DFT results

r2SCAN predicts that HfGa2 [I4_1/amd] has a first-neighbor distance r(Ga–Ga) of 2.74 Å and a first-neighbor distance r(Hf–Ga) of 2.76 Å.
r2SCAN gives YPt5Si2 [Immm] an interband ε2 averaged over 800–2500 nm of 34.
r2SCAN predicts that CoIr5Al6 [Cmmm] has an average partial charge on cobalt by Bader partitioning of -0.93 e, an average partial charge on iridium by Bader partitioning of -2.51 e and an average partial charge on aluminum by Bader partitioning of 2.25 e.
r2SCAN gives Ca7Sn3N2 [Cmmm] a ρλ product along the least favorable axis of 684 ×10⁻¹⁶ Ω m².
r2SCAN predicts that Pd7InSb2As2 [I4/mmm] has a plasma energy ħω_p of 4.50 eV, an rms Fermi velocity ⟨v_F²⟩^(1/2) of 6.68 ×10⁵ m/s, a product of resistivity and mean free path of 17.6 ×10⁻¹⁶ Ω m², an ωp,min of 2.22 eV, a maximum plasma frequency of 5.28 eV and a resistivity × MFP along the best axis of 13.1 ×10⁻¹⁶ Ω m².
r2SCAN predicts that TaWMo2 [Immm] has a real part of the dielectric function at 633 nm of -0.98 and an imaginary relative permittivity (2nk) at 633 nm of 27.
r2SCAN predicts that La3Co3Sb [P21/m] has a maximum spin moment within an atomic sphere of 1.74 Bohr magnetons.
r²SCAN+rVV10 predicts that CsAgLaCl5 [C2/c] has a heat of formation of -2.12 eV per atom.
r2SCAN gives Ca2Ir2Al3 [C2/m] a volume of 19.9 Å³/atom.
r2SCAN gives NiIrCu2 [C2/m] a real part of the dielectric function at 633 nm of -11 and an imaginary relative permittivity (2nk) at 633 nm of 23.
r2SCAN gives SrPt2Zn2 [I4/mmm] an EFG Vzz (Sr) of 1.69 ×10²¹ V/m², an EFG asymmetry parameter η at the Sr site of 0.00, a magnitude of e²qQ/h at the Sr site of 12.5 MHz and a highest ν_NQR(Sr) of 2.08 MHz.
r²SCAN+rVV10 predicts that Y2SbSe [Pmmn] has a ħω_p (intraband, unscreened) of 4.31 eV, a lowest of the three principal unscreened plasma energies of 3.80 eV, a lowest plasmon energy ħω_pl of 15.54 eV, a solar absorptance αs (opaque) of 57 %, a visible light transmission (VLT) through a 10 nm film of 55 % and an energy width ΔE of the hyperbolic window of 0.00 eV.
r²SCAN+SOC gives CdSnF6 [R-3] a spin splitting ΔEVB of 0.00 meV, a spin-splitting parameter α of the valence band of 0.00 eV Å, a conduction-band spin splitting of 0.00 meV and a SOC-induced spin-splitting parameter α (conduction band) of 0.00 eV Å.
r2SCAN gives BiO2 [I4_1/amd] an EFG Vzz (Bi) of 3.59 ×10²¹ V/m², an EFG asymmetry parameter η at the Bi site of 0.00, a magnitude of e²qQ/h at the Bi site of 36.7 MHz, a highest ν_NQR(Bi) of 6.11 MHz, an EFG Vzz (O) of -10.6 ×10²¹ V/m² and an EFG asymmetry parameter η at the O site of 0.17.
r²SCAN+U gives TlZnMoF6 [Imma] a hole effective mass along the c axis of 26 m_e, a b-axis hole effective mass of 39 m_e and a hole effective mass along the a axis of 48 m_e.
r²SCAN+U gives Li2PuCl6 [P4_2/mnm] an average partial charge on lithium by Bader partitioning of 0.92 e, an average partial charge on plutonium by Bader partitioning of 2.32 e and an average partial charge on chlorine by Bader partitioning of -0.69 e.